1. reaction Mo(NH2)(Cp)* → Mo(Cp)* + NH2* on Mo/N-terminated β-Mo2N(001): r2SCAN+rVV10//rev-vdW-DF2 (remark: this method puts whole depositions too far uphill) energy change of the surface reaction, each species adsorbed on its own 0.44 eV
2. O_i defect in amorphous In-Ga oxide, cation ratio In:Ga = 2:1, at a site where it rests at charge 0 as a peroxide ion, with O bonded to Ga at 1.98 Å, In at 2.30 Å, In at 2.32 Å, and O bonded to Ga at 2.13 Å, In at 2.13 Å, Fermi level at the conduction band minimum, against ½O2: DD-PBE0 (remark: a learned potential made the glass; not checked against measurements, and a related check on crystals missed; one site in one model) energy required to form the defect in charge state 0 1.19 eV, energy required to form the defect in charge state -2 -1.27 eV
3. PtSi (platinum silicide) [Pnma, no. 62], vacancies created by randomly removing Pt atoms, concentration 12% on the platinum sublattice, 6.0 per 100 sites overall: LDA on PBEsol geometries (remark: the perfect host distorts too) N(EF) 0.24 states/(eV atom)
4. reaction Rh(acac)(CO)2* → Rh(CH3C(O)CHC(CH2)O)(CO)2* + H* on Rh(111) precovered with 5.7 NH per nm², 1.57 nm² cell, acac: acetylacetonate: harmonic transition-state theory on optB88-vdW//rev-vdW-DF2 (remark: the same calculation in rev-vdW-DF2 missed its lab check on clean surfaces' barriers; the barrier may be too high, as the path starts above the reactants' lowest state; may be too fast, as any rise to the separated fragments isn't counted) lg(k_fwd/s⁻¹) at 200 °C 3.4, lg(k_fwd/s⁻¹) at 300 °C 4.8, lg(k_fwd/s⁻¹) at 400 °C 5.8, log10(reaction probability per collision from the gas) at 300 °C, site blocking by the layer ignored 0.0
5. wurtzite AlN co-doped with Mg (25% of cation sites) and Ti (25% of cation sites), zero pressure, one Al24Mg12Ti12N48 SQS, single-domain state: LDA (remark: not checked against measurements) C11 297 GPa, C12 144 GPa, C13 132 GPa, C33 187 GPa, C44 93 GPa
6. dissociation of an isolated TeO2Cl2 molecule into TeOCl2 and O⁻ upon capture of a free electron: ωB97M-V//ωB97X-D3(BJ) (remark: not checked against measurements) thermochemical onset at 0 K 0.43 eV
7. diamond cubic silicon [Fd-3m, no. 227], W on a lattice site, charge state 0, 2 unpaired spins: r2SCAN + T-matrix and Boltzmann transport (remark: this method missed its lab check; leaves out scattering by the defect's spin or reorientation) κph (T = 300 K, n_def = 1 × 10¹⁷ cm⁻³) 163 W/m-K, 300 K lattice thermal conductivity at a defect density of 1E18 cm-3 153 W/m-K, lattice thermal conductivity (LTC) with 1 × 10^19 defects/cm^3 at room temperature 118 W/m-K, κ_latt(300 K) at a defect concentration of 1×10²⁰ cm⁻³ 55.2 W/m-K
8. beta-silicon nitride [P63/m, no. 176], C dopant on a Si site neighboring a C dopant on a Si site, charge -1, spin 1/2, about C1 symmetry, nucleus: C with 3 N at 1.29 to 1.47 Å, part of the defect, 3.67 Å from the atom with the most spin: PBEsol on HSE06 geometries (remark: this charge is never the stable one) ¹³C isotropic hyperfine parameter a_iso 3.80 MHz, dipolar ¹³C hyperfine coupling constant T (A∥ = a_iso + 2T) 4.50 MHz, Voronoi spin population of the atom 0.036 electrons
9. a free-standing (100) film of 8 cation layers cut from tetragonal (P42/nmc) HfO2, indexed on a 3.6 × 3.6 × 5.2 Å cell, with 3 × (O replaced by NH) on each face per 37 Å² cell: r2SCAN on r2SCAN+rVV10 geometries (remark: not checked against measurements) parent-crystal ΔE vs. bulk monoclinic (P21/c) 147.5 meV per cation
10. dissociative electron ionisation of isolated Pt(C2H4)(CO)3 (products: Pt(CO)3, C2H4⁺, 2 e⁻): B2GP-PLYP-D3(BJ)//ωB97X-D3(BJ) (remark: not checked against measurements) thermochemical onset at 0 K 10.73 eV
11. polar o-HfO2 co-doped on the cation sublattice with Gd (12.5%) and Nb (12.5%), cell and ions relaxed to zero stress, single Hf24Gd4Nb4O64 SQS cell: r2SCAN+rVV10 Born effective charge Z* of Gd (average) 4.05 e, Born effective charge Z* of Hf (average) 5.26 e, Born effective charge Z* of Nb (average) 6.20 e, Born effective charge Z* of O (average) -2.61 e
12. atomic Cl adsorbed on fluorinated α-Al2O3(0001), with 15.3 bridging F per nm², areal density of adsorbates: 0.73 nm⁻²: HSE06-D3//r2SCAN+rVV10 (remark: not checked against measurements) adsorption energy E_ads (negative = exothermic) -0.15 eV, adsorption energy using one-half the total energy of free Cl2 as the zero 1.17 eV